Formula & Space group & System & Theory & Remark & Result \\
\hline
gaseous NbCl5(NH3) & - & name: amminepentachloroniobium & ωB97M-V//ωB97X-D3(BJ) & - & Nb 4d character of the excess-electron orbital in the relaxed anion 68 %; Cl 3p character of the excess-electron orbital in the relaxed anion 25 %; portion of the geometry-optimised anion's extra-electron orbital falling outside the shells occupied in the free atoms 6 %; root-mean-square orbital radius r$_{rms}$ of the excess electron (relaxed anion) 1.6 angstrom \\
CFCOH adsorbed on the Cu (111) facet & - & - & rev-vdW-DF2 & - & ZPE change on adsorption 0.05 eV; Bader charge on the adsorbate (net) -0.76 e; work function change upon adsorption at one adsorbate per 0.9 nm² -0.13 eV; highest harmonic wavenumber of the adsorbate 3493 cm-1 \\
HfO2 & Pca21 & N on O's site, charge 0, spin 1/2, on the O site with 3 Hf at a mean 2.10 Å, about C1 symmetry, nucleus: O with 3 Hf at 2.04 to 2.16 Å, 2.67 Å from the atom with the most spin & DD-PBE0 on HSE06 geometries & the electron may be partly the host's own & ¹⁷O Fermi contact term -14.3 MHz; electron–nuclear dipolar coupling constant T for ¹⁷O (A∥ = A$_{iso}$ + 2T) -7.51 MHz; C$_Q$(¹⁷O) 1.82 MHz; spin density integrated over the atom's Voronoi cell 0.044 electrons \\
gas-phase ligand exchange Ru(C2H5)Cp(CO)2 + Al(CH3)2Cl → RuCpCl(CO)2 + Al(C2H5)(CH3)2 & - & - & transition-state theory with Eckart tunneling on ωB97M-V//ωB97X-D3(BJ) & not checked against measurements & log10 of the high-pressure-limit rate constant (cm³ molecule⁻¹ s⁻¹) at 100 °C -31.8; log10 of the high-pressure-limit rate constant (cm³ molecule⁻¹ s⁻¹) at 200 °C -28.4; log10 of the high-pressure-limit rate constant (cm³ molecule⁻¹ s⁻¹) at 300 °C -26.2; log10 of the high-pressure-limit rate constant (cm³ molecule⁻¹ s⁻¹) at 400 °C -24.6 \\
gas-phase ion-pair formation e⁻ + SeCl(SMe) → SeCl⁻ + SMe⁺ + e⁻ & - & - & CCSD(T)//ωB97X-D3(BJ) & not checked against measurements & minimum energy thermochemically required for the reaction at 0 K 9.20 eV \\
NiSi & Pnma & dissolved Cu, rich limits set by the pure elements or spontaneous vacancies, ignoring other compounds & RPBE on r2SCAN geometries & not checked against measurements & activation energy for interstitial diffusion at equilibrium under Ni-rich conditions, referenced to the most stable site 3.04 eV; activation energy for interstitial diffusion at equilibrium under Si-rich conditions, referenced to the most stable site 2.66 eV \\
initially bare amorphous InGaZnO$_4$ surface after substitution of 2 Br for each of 6.0 O atoms per nm² & - & lateral cell area of 1.16 nm² & r2SCAN+rVV10 & a rebuilt layer, which a real surface needn't reach; from a provisional projection; one patch of a glass that a learned potential made & mean pre-modification ICOHP of the unbroken back bonds to O for a lifted surface In atom that binds 3 added Br -5.23 eV; post-modification average ICOHP of the intact back-bonds to O from a raised surface In coordinated to 3 added Br -4.52 eV \\
bare c(4×4)β-reconstructed GaAs(001) surface & - & reaction PH3(g) → PH2* + H* (dissociative adsorption) at the two atoms of one dimer (bare As and bare As), dimer in the middle position of its block, in-plane cell area 1.28 nm² & RPBE//r2SCAN+rVV10 & not checked against measurements & reactant adsorption energy (negative if bound) 0.13 eV \\
amorphous Ga-Zn mixed oxide with a molar Ga-to-Zn ratio of 1:1 & - & Zn atom (neighbours O at 1.97, 2.01 and 2.11 Å; H at 1.66 Å; nearest metal Zn at 2.64 Å; 1.66 Å from the defect) at interstitial H (charge -1; as H on metal; nearest metals Zn at 1.7 Å, Zn at 1.9 Å, Zn at 2.3 Å, Zn at 2.8 Å and Zn at 3.0 Å) & r²SCAN & such values missed their lab check; a learned potential made the glass; usually not the lowest form at this charge; includes a lasting rearrangement of the glass & ⁶⁷Zn quadrupolar coupling constant C_Q 33.4 MHz; EFG tensor asymmetry 0.55 \\
the reaction cyclo[C(CH)CHCHCHCH]* + O* → cyclo[C(C)CHCHCHCH]* + OH* on Ru(0001) & - & - & RPBE//rev-vdW-DF2 & not checked against measurements & surface reaction energy ΔE, each adsorbate in its own cell 0.44 eV \\
gas-phase reaction C6H5NH2 + cyclo[OSiH2OSiH2OSiH2] → C6H5NHSiH2OSiH2OSiH2OH & - & second reactant: a molecular model of a siloxane ring of three Si; surface modeled: silica & PBE0-D3(BJ)//ωB97X-D3(BJ) & not checked against measurements & heat of reaction ΔH at 298 K 2.4 kJ/mol \\
zinc blende GaN with Ca on 12.5% of the cation sites and Hf on 12.5% of the cation sites & - & stress-free, one quasi-random Ga36Ca6Hf6N48 cell & PBEsol & not checked against measurements & relative energy (wurtzite phase = 0) 32.2 meV per formula unit \\